Computed values

Si(100)-(2×1) passivated with one Cl per dimer atom (two per dimer), etch step (*Ge)(*Si)SiCl2 + HCl(g) → (*Si)SiCl3 + *GeH (HCl breaking the Si-Ge back bond; once the site has reacted with 1 Cl2; Ge in place of one of the site's Si neighbours), periodic surface cell, 1.18 nm² in area
functional: HSE06-D3(BJ)//r2SCAN+rVV10
remark: not checked against measurements; includes the strain of a crowded layer
energy of adsorption before the reaction step (negative if bound): -0.14 eV
energy of reaction, separated reactants to product: -0.86 eV

α-cristobalite SiO<sub>2</sub>(101) slab terminated by 4.9 single Si–OH groups per nm² of surface, etch step (*O)2SiF2 + HBr(g) → (*O)SiBrF2 + *OH (HBr breaking the Si-O back bond; once the site has reacted with 1 HF), simulation box with 1.63 nm² in-plane area
functional: HSE06-D3(BJ)//r2SCAN+rVV10
remark: not checked against measurements
energy change on adsorption of the intact reactant (negative if bound): -0.46 eV
relative energy of the product (separated reactants = 0): 0.24 eV
energy of reaction from isolated reactants to product at the most favorable site sampled: 0.03 eV

4H-SiC(0001) with bilayer-height steps and H termination away from the reaction site, reaction C3H8(g) → CH(CH3)2* + H* (dissociative adsorption) at two neighbouring atoms of a step's edge (bare C and bare C), slab model with a 2.62 nm² lateral cell
functional: rev-vdW-DF2//r2SCAN+rVV10
remark: not checked against measurements
energy of adsorption before reaction, with negative values for bound states: -0.27 eV
product energy referenced to the separated reactants: -2.19 eV

β-Si<sub>3</sub>N<sub>4</sub>(0001) at surface densities of 6.0 F nm⁻² and 6.0 NH nm⁻², etch step (*N)2(*NH)SiF + CHF3(g) → (*N)2SiF2···*NH(CHF2) (CHF3 adding across the Si-N back bond (to *NH)), simulation box with 1.50 nm² in-plane area
functional: rev-vdW-DF2//r2SCAN+rVV10
remark: not checked against measurements
energy change on adsorption of the intact reactant (negative if bound): -0.23 eV
relative energy of the product (separated reactants = 0): 2.92 eV
energy of reaction from isolated reactants to product at the most favorable site sampled: 1.79 eV